Simulation summary

Q: What does r²SCAN+rVV10 give for P42/nmc tetragonal Hf$_{0.5}$Zr$_{0.5}$O$_{2}$, Mg on 6.25% of cation sites, compensating O vacancies on 3.12% of O sites (Hf$_{15}$Zr$_{15}$Mg$_{2}$O$_{62}$ SQS supercell, one configuration, matched to the polar phase's (111) plane at -2% biaxial strain, own lowest-energy orientation) (remark: not checked against measurements; the tetragonal cell is distorted, and is tetragonal only on average)?
A: The mean high-frequency relative permittivity is 4.75.